Simulation summary

* amorphous Ga-Zn oxide (Ga:Zn = 2:1), O atom (bonded to 2 Ga and 1 Zn; 2.77 Å from the defect) at interstitial H (charge +1; as a hydroxyl; nearest metals Zn at 2.3 Å, Ga at 2.4 Å, Ga at 2.9 Å, Zn at 3.0 Å and Ga at 3.1 Å): r²SCAN (remark: such values missed their lab check; a learned potential made the glass; includes a lasting rearrangement of the glass) quadrupole coupling C_Q of ¹⁷O 5.02 MHz, field-gradient asymmetry η 0.69
* amorphous Ga-Zn mixed oxide with a molar Ga-to-Zn ratio of 5:1, O atom (bonded to 3 Ga; 2.83 Å from the defect) at interstitial H (charge +1; as a hydroxyl; nearest metals Ga at 2.4 Å, Zn at 2.6 Å, Ga at 2.6 Å, Zn at 3.1 Å and Ga at 3.1 Å): LAK on r²SCAN geometries (remark: such values missed their lab check; a learned potential made the glass; includes a lasting rearrangement of the glass) quadrupole coupling C_Q of ¹⁷O 5.40 MHz
* amorphous In-Ga mixed oxide with a molar In-to-Ga ratio of 3:1, O atom (bonded to 3 In; 3.39 Å from the defect) at interstitial H (charge -1; as H on metal; nearest metals Ga at 1.6 Å, In at 2.3 Å, In at 3.0 Å, Ga at 3.4 Å and In at 3.5 Å): LAK on r²SCAN geometries (remark: such values missed their lab check; a learned potential made the glass; usually not the lowest form at this charge; includes a lasting rearrangement of the glass) quadrupole coupling C_Q of ¹⁷O 3.41 MHz
* a-In–Ga–Zn–O with cation ratio In:Ga:Zn = 2:1:3, O atom (bonded to 1 In, 1 Ga and 1 Zn; 3.61 Å from the defect) at an O vacancy with two H 3.6 and 3.9 Å away (charge +2; as one H on metal and a hydroxyl; the missing O was bonded to 1 In and 3 Zn; the metals nearest to the vacant site are Zn at 1.7 Å, Zn at 2.2 Å, Zn at 2.2 Å, In at 2.5 Å and Zn at 3.0 Å): r²SCAN (remark: such values missed their lab check; a learned potential made the glass) quadrupole coupling C_Q of ¹⁷O 4.20 MHz, field-gradient asymmetry η 0.72
* a-In–Ga–Zn–O with cation ratio In:Ga:Zn = 2:3:1, O atom (bonded to 1 In and 2 Ga; 3.34 Å from the defect) at interstitial H (charge -1; as H on metal; nearest metals In at 1.7 Å, Zn at 2.7 Å, Zn at 2.9 Å, Ga at 3.3 Å and Ga at 3.8 Å): LAK on r²SCAN geometries (remark: such values missed their lab check; a learned potential made the glass; usually not the lowest form at this charge; includes a lasting rearrangement of the glass) quadrupole coupling C_Q of ¹⁷O 3.72 MHz
* amorphous In-Ga-Zn oxide (In:Ga:Zn = 1:1:2), O atom (bonded to 2 In and 1 Zn; 3.62 Å from the defect) at an O vacancy (charge 0; the missing O was bonded to 1 In and 2 Zn; nearest metals Zn at 1.6 Å, Zn at 1.6 Å, In at 2.1 Å, Zn at 2.8 Å and In at 3.0 Å): HSE06 on r²SCAN geometries (remark: such values missed their lab check; a learned potential made the glass) quadrupole coupling C_Q of ¹⁷O 3.75 MHz
* amorphous Ga-Zn mixed oxide with a molar Ga-to-Zn ratio of 1:1, O atom (bonded to 2 Ga and 2 Zn at 1.88 to 2.11 Å), no defects, quench #4: r²SCAN (remark: such values missed their lab check; a learned potential made the glass) quadrupole coupling C_Q of ¹⁷O 2.75 MHz, field-gradient asymmetry η 0.31
* Ga₂O₃ in the amorphous state, O atom (bonded to 3 Ga at 1.80 to 2.03 Å), no defects, quench #8: r²SCAN (remark: such values missed their lab check; a learned potential made the glass) quadrupole coupling C_Q of ¹⁷O 4.98 MHz, field-gradient asymmetry η 0.52
* amorphous In-Ga mixed oxide with a molar In-to-Ga ratio of 2:1, O atom (bonded to 3 In and 1 Ga; 3.71 Å from the defect) at an O vacancy holding one H (charge -1; as H on metal; the missing O was bonded to 2 In and 1 Ga; nearest metals Ga at 1.8 Å, In at 2.0 Å, In at 2.4 Å, In at 3.4 Å and In at 3.5 Å): LAK on r²SCAN geometries (remark: such values missed their lab check; a learned potential made the glass; it may ionize in a larger cell; metals trap two of the electrons, and in HSE06 such forms are almost never as stable as charge +1; includes a lasting rearrangement of the glass; the sign means little, as η is near 1) quadrupole coupling C_Q of ¹⁷O 0.80 MHz
* amorphous In-Zn mixed oxide with a molar In-to-Zn ratio of 5:1, O atom (bonded to 3 In at 2.07 to 2.14 Å), no defects, quench #5: HSE06 on r²SCAN geometries (remark: such values missed their lab check; a learned potential made the glass) quadrupole coupling C_Q of ¹⁷O 4.24 MHz
* InGaZnO₄ in the amorphous state, O atom (bonded to 1 In, 1 Ga and 1 Zn; 3.73 Å from the defect) at interstitial H (charge -1; as H on metal; nearest metals In at 1.8 Å, In at 2.2 Å, Zn at 2.4 Å, Ga at 3.1 Å and Ga at 3.3 Å): r²SCAN (remark: such values missed their lab check; a learned potential made the glass; usually not the lowest form at this charge; includes a lasting rearrangement of the glass) quadrupole coupling C_Q of ¹⁷O -3.19 MHz, field-gradient asymmetry η 0.53
* amorphous In-Ga mixed oxide with a molar In-to-Ga ratio of 1:2, O atom (bonded to 1 In and 2 Ga; 3.18 Å from the defect) at an O vacancy holding one H (charge +1; as H on metal; the missing O was bonded to 2 In and 1 Ga; nearest metals Ga at 1.9 Å, In at 2.7 Å, Ga at 3.0 Å, Ga at 3.2 Å and In at 3.2 Å): r²SCAN (remark: such values missed their lab check; a learned potential made the glass) quadrupole coupling C_Q of ¹⁷O 3.94 MHz, field-gradient asymmetry η 0.84
* amorphous In-Zn mixed oxide with a molar In-to-Zn ratio of 1:3, O atom (bonded to 4 Zn; 2.99 Å from the defect) at interstitial H (charge -1; as H on metal; nearest metals Zn at 1.6 Å, In at 1.9 Å, Zn at 2.7 Å, Zn at 3.0 Å and Zn at 3.1 Å): LAK on r²SCAN geometries (remark: such values missed their lab check; a learned potential made the glass; usually not the lowest form at this charge; the sign means little, as η is near 1) quadrupole coupling C_Q of ¹⁷O -2.04 MHz
* amorphous In-Ga oxide (In:Ga = 1:1), O atom (bonded to 1 In and 2 Ga; 2.77 Å from the defect) at interstitial H (charge -1; as H on metal; nearest metals Ga at 1.6 Å, In at 2.0 Å, Ga at 2.7 Å, In at 2.7 Å and Ga at 3.3 Å): HSE06 on r²SCAN geometries (remark: such values missed their lab check; a learned potential made the glass; usually not the lowest form at this charge) quadrupole coupling C_Q of ¹⁷O 5.51 MHz
* amorphous In-Zn mixed oxide with a molar In-to-Zn ratio of 1:5, O atom (neighbours Zn at 1.89 Å (which has 3 O), Zn at 1.89 Å (4 O), Zn at 1.90 Å (4 O); 3.46 Å from the defect) at an O vacancy with one H 2.2 Å away (charge -1; as H on metal; the missing O was bonded to 4 Zn; the metals nearest to the vacant site are Zn at 1.6 Å, Zn at 1.6 Å, Zn at 1.9 Å, Zn at 2.3 Å and Zn at 3.4 Å): r²SCAN (remark: such values missed their lab check; a learned potential made the glass; it may ionize in a larger cell; metals trap two of the electrons, and in HSE06 such forms are almost never as stable as charge +1) quadrupole coupling C_Q of ¹⁷O 4.26 MHz, field-gradient asymmetry η 0.34
* amorphous Ga-Zn oxide (Ga:Zn = 1:2), O atom (neighbours Ga at 1.89 Å (which has 5 O), Zn at 1.96 Å (3 O), Zn at 1.97 Å (4 O), Zn at 2.02 Å (4 O); 2.76 Å from the defect) at an O vacancy holding one H (charge +1; as H on metal; the missing O was bonded to 1 Ga and 2 Zn; nearest metals Ga at 1.7 Å, Zn at 1.9 Å, Zn at 3.3 Å, Zn at 3.3 Å and Ga at 3.3 Å): HSE06 on r²SCAN geometries (remark: such values missed their lab check; a learned potential made the glass) quadrupole coupling C_Q of ¹⁷O 3.14 MHz, field-gradient asymmetry η 0.85
* amorphous In-Ga mixed oxide with a molar In-to-Ga ratio of 1:5, O atom (bonded to 1 In and 2 Ga at 1.81 to 2.10 Å), no defects, quench #7: HSE06 on r²SCAN geometries (remark: such values missed their lab check; a learned potential made the glass) quadrupole coupling C_Q of ¹⁷O 5.20 MHz
* a-In–Ga–Zn–O with cation ratio In:Ga:Zn = 3:1:1, O atom (bonded to 3 In and 1 Zn at 2.02 to 2.41 Å), no defects, quench #7: r²SCAN (remark: such values missed their lab check; a learned potential made the glass) quadrupole coupling C_Q of ¹⁷O 2.15 MHz, field-gradient asymmetry η 0.74
* amorphous In-Zn oxide (In:Zn = 1:2), O atom (bonded to 1 In and 3 Zn; 2.11 Å from the defect) at an O vacancy (charge +2; the missing O was bonded to 4 Zn; nearest metals Zn at 2.0 Å, Zn at 2.1 Å, Zn at 2.3 Å, Zn at 2.5 Å and Zn at 3.5 Å): HSE06 on r²SCAN geometries (remark: such values missed their lab check; a learned potential made the glass; includes a lasting rearrangement of the glass) quadrupole coupling C_Q of ¹⁷O 2.55 MHz
* a-In–Ga–Zn–O with cation ratio In:Ga:Zn = 5:1:3, O atom (bonded to 2 In and 1 Ga; 3.53 Å from the defect) at an O vacancy holding one H (charge -1; as H on metal; the missing O was bonded to 4 In; nearest metals In at 1.8 Å, In at 1.9 Å, In at 2.1 Å, In at 2.8 Å and Ga at 3.7 Å): LAK on r²SCAN geometries (remark: such values missed their lab check; a learned potential made the glass; it may ionize in a larger cell; metals trap two of the electrons, and in HSE06 such forms are almost never as stable as charge +1) quadrupole coupling C_Q of ¹⁷O 4.11 MHz
* amorphous In-Zn mixed oxide with a molar In-to-Zn ratio of 2:1, O atom (bonded to 3 In at 2.07 to 2.17 Å), no defects, quench #6: HSE06 on r²SCAN geometries (remark: such values missed their lab check; a learned potential made the glass) quadrupole coupling C_Q of ¹⁷O 6.04 MHz
* a-In–Ga–Zn–O with cation ratio In:Ga:Zn = 3:2:1, O atom (bonded to 1 In, 1 Ga and 1 Zn; 2.71 Å from the defect) at an O vacancy (charge 0; the missing O was bonded to 1 In, 2 Ga and 1 Zn; nearest metals In at 1.6 Å, Ga at 1.6 Å, Ga at 2.7 Å, Zn at 3.1 Å and Ga at 3.2 Å): HSE06 on r²SCAN geometries (remark: such values missed their lab check; a learned potential made the glass; the structure isn't a minimum in HSE06) quadrupole coupling C_Q of ¹⁷O 5.96 MHz
* a-In–Ga–Zn–O with cation ratio In:Ga:Zn = 4:1:1, O atom (bonded to 1 In and 2 Ga; to 2 In and 2 Ga without the defect; 3.29 Å from the defect) at an O vacancy holding one H (charge -1; as H on metal; the missing O was bonded to 3 In and 1 Zn; nearest metals In at 1.9 Å, Zn at 2.2 Å, In at 2.3 Å, In at 2.5 Å and Ga at 3.2 Å): LAK on r²SCAN geometries (remark: such values missed their lab check; a learned potential made the glass; it may ionize in a larger cell; metals trap two of the electrons, and in HSE06 such forms are almost never as stable as charge +1) quadrupole coupling C_Q of ¹⁷O 4.72 MHz
* amorphous In-Zn mixed oxide with a molar In-to-Zn ratio of 1:1, O atom (bonded to 4 Zn; 3.41 Å from the defect) at interstitial H (charge +1; as a hydroxyl; nearest metals Zn at 2.3 Å, Zn at 2.3 Å, Zn at 2.6 Å, Zn at 2.9 Å and In at 3.0 Å): HSE06 on r²SCAN geometries (remark: such values missed their lab check; a learned potential made the glass) quadrupole coupling C_Q of ¹⁷O 1.98 MHz